DFT results

| Formula | Space group | Method | Ordinary index no at 589 nm (E ⊥ c) | Refractive index at 589 nm for light polarized along c |
|---|---|---|---|---|
| TlAgTeCl6 | P312 | r2SCAN+rVV10 shifted to the HSE06 gap | 2.24 | 2.21 |